Simulation summary

Co4NiRh2Pt2 (space group C2/m) by r²SCAN → calculated band gap with spin-orbit coupling 0.00 eV
FePtCu2 (space group I-4m2, tetragonal) by r²SCAN → calculated band gap with spin-orbit coupling 0.00 eV
Sr12Au5N2 (space group C2/m, monoclinic) by r²SCAN → calculated band gap with spin-orbit coupling 0.00 eV
Ca6Pt2In (space group Immm) by r²SCAN → calculated band gap with spin-orbit coupling 0.00 eV
Sr3La4Te8 (space group C2/m, monoclinic) by r²SCAN+rVV10 → calculated band gap with spin-orbit coupling 0.00 eV
K4Pm3AcO8 (space group R-3m, rhombohedral) by HSE (remark: 4f levels left out) → calculated band gap with spin-orbit coupling 4.67 eV
Y2Pt4Al3Si (space group P-4m2, tetragonal) by r²SCAN → calculated band gap with spin-orbit coupling 0.00 eV
La6PtS5 (space group C2/m, monoclinic) by HSE → calculated band gap with spin-orbit coupling 0.00 eV
InSn2 (space group I4/mmm, tetragonal) by r²SCAN → calculated band gap with spin-orbit coupling 0.00 eV
BaAuIn (space group P-62m) by r²SCAN → calculated band gap with spin-orbit coupling 0.00 eV
PtCuZn4 (space group C2/m, monoclinic) by r²SCAN → calculated band gap with spin-orbit coupling 0.00 eV
YPd4Au5 (space group C2/m, monoclinic) by r²SCAN → calculated band gap with spin-orbit coupling 0.00 eV
Sr2SnGeSe5 (space group Cmc21, orthorhombic) by HSE → calculated band gap with spin-orbit coupling 0.00 eV
AgSb2As (space group P4mm, tetragonal) by HSE → calculated band gap with spin-orbit coupling 0.00 eV
Sc5Hf5Si6 (space group Amm2) by r²SCAN → calculated band gap with spin-orbit coupling 0.00 eV
Hf6FeSe2 (space group P-62m, hexagonal) by r²SCAN → calculated band gap with spin-orbit coupling 0.00 eV
Ca3Y4Te8 (space group C2/m, monoclinic) by HSE → calculated band gap with spin-orbit coupling 0.00 eV
VSbS2 (space group C2/c) by r²SCAN → calculated band gap with spin-orbit coupling 0.00 eV
La3Pt2CuIn3 (space group P-62m) by r²SCAN → calculated band gap with spin-orbit coupling 0.00 eV
Y2HfAs3 (space group P-3m1) by r²SCAN → calculated band gap with spin-orbit coupling 0.00 eV
Hf2VTe4 (space group C2/m, monoclinic) by r²SCAN+rVV10 → calculated band gap with spin-orbit coupling 0.00 eV
Ce2UPu3N6 (space group C2/m) by r²SCAN → calculated band gap with spin-orbit coupling 0.00 eV
Sc4GaSnC2 (space group P-6m2) by r²SCAN → calculated band gap with spin-orbit coupling 0.00 eV
Zr3Pt3ZnAl2 (space group Amm2, orthorhombic) by r²SCAN → calculated band gap with spin-orbit coupling 0.00 eV
Lu2PtSi (space group Amm2) by r²SCAN → calculated band gap with spin-orbit coupling 0.00 eV
La2ThRe2N6 (space group I4/mmm, tetragonal) by r²SCAN → calculated band gap with spin-orbit coupling 0.00 eV
Hf2TiNi3PdAs4 (space group Pm, monoclinic) by r²SCAN → calculated band gap with spin-orbit coupling 0.00 eV
Tl6SeS2 (space group C2/m) by HSE → calculated band gap with spin-orbit coupling 0.00 eV
Rh6SnSb (space group Fm-3m, cubic) by r²SCAN → calculated band gap with spin-orbit coupling 0.00 eV
VTeF2 (space group P2/c) by r²SCAN+U+rVV10 → calculated band gap with spin-orbit coupling 0.00 eV
Ge2TaNbS4 (space group P-6m2, hexagonal) by HSE → calculated band gap with spin-orbit coupling 0.00 eV
UZrRh6 (space group P4/mmm, tetragonal) by r²SCAN → calculated band gap with spin-orbit coupling 0.00 eV